1. amorphous In-Zn oxide (In:Zn = 2:1), 48 In atoms, defect-free, quenched sample 3: HSE06 on r²SCAN geometries (remark: such values missed their lab check, which had only other elements; a learned potential made the glass) all-site mean magnitude of C_Q (e²qQ/h) for ¹¹⁵In 211 MHz, mean indium-115 quadrupolar coupling magnitude C_Q for the 23 atoms with 5 oxygen nearest neighbours 238 MHz, mean indium-115 quadrupolar coupling magnitude C_Q for the 24 atoms with 6 oxygen nearest neighbours 181 MHz
2. amorphous In-Zn oxide (In:Zn = 1:3), 18 In atoms, defect-free, quenched sample 6: HSE06 on r²SCAN geometries (remark: such values missed their lab check, which had only other elements; a learned potential made the glass) all-site mean magnitude of C_Q (e²qQ/h) for ¹¹⁵In 195 MHz, mean indium-115 quadrupolar coupling magnitude C_Q for the 9 atoms with 5 oxygen nearest neighbours 168 MHz, mean indium-115 quadrupolar coupling magnitude C_Q for the 8 atoms with 6 oxygen nearest neighbours 213 MHz
3. In-Zn-O in the amorphous phase (In:Zn at. ratio 5:1), defect-free: HSE06 on r²SCAN geometries (remark: such values missed their lab check, which had only other elements; a learned potential made the glass) site-averaged absolute QCC (C_Q) of In-115, mean across 7 quenched structures 214 MHz, average absolute indium-115 quadrupole coupling constant C_Q (smallest of 7 quenched samples) 198 MHz, ¹¹⁵In ⟨abs(C_Q)⟩ (max over 7 quenched cells) 222 MHz, 1σ spread of the average magnitude of the ¹¹⁵In nuclear quadrupole coupling constant (C_Q) over 7 quenched structures 8 MHz
4. In-Ga-O in the amorphous phase (In:Ga at. ratio 2:1), 48 In atoms, pristine structure from quench run 7: HSE06 on r²SCAN geometries (remark: such values missed their lab check, which had only other elements; a learned potential made the glass) all-site mean magnitude of C_Q (e²qQ/h) for ¹¹⁵In 217 MHz, mean indium-115 quadrupolar coupling magnitude C_Q for the 13 atoms with 5 oxygen nearest neighbours 211 MHz, mean indium-115 quadrupolar coupling magnitude C_Q for the 32 atoms with 6 oxygen nearest neighbours 224 MHz
5. In-Ga-Zn oxide (amorphous, 2:1:3 metal atomic ratio), 24 In atoms, pristine structure from quench run 7: r2SCAN meta-GGA (remark: such values missed their lab check, which had only other elements; a learned potential made the glass) all-site mean magnitude of C_Q (e²qQ/h) for ¹¹⁵In 207 MHz, mean indium-115 quadrupolar coupling magnitude C_Q for the 13 atoms with 5 oxygen nearest neighbours 224 MHz, mean indium-115 quadrupolar coupling magnitude C_Q for the 11 atoms with 6 oxygen nearest neighbours 187 MHz
6. In-Ga-Zn oxide (amorphous, 5:1:3 metal atomic ratio), 40 In atoms, pristine structure from quench run 6: r2SCAN meta-GGA (remark: such values missed their lab check, which had only other elements; a learned potential made the glass) all-site mean magnitude of C_Q (e²qQ/h) for ¹¹⁵In 196 MHz, mean indium-115 quadrupolar coupling magnitude C_Q for the 20 atoms with 5 oxygen nearest neighbours 217 MHz, mean indium-115 quadrupolar coupling magnitude C_Q for the 20 atoms with 6 oxygen nearest neighbours 176 MHz